DFT results

Ag1 Ga1 S4 Sn1 (space group I$\bar{4}$, No. 82)
functional: r2SCAN+rVV10 shifted to the HSE06 gap
refractive index perpendicular to the c axis at 589 nm: 2.66
refractive index along the c axis at 589 nm: 2.61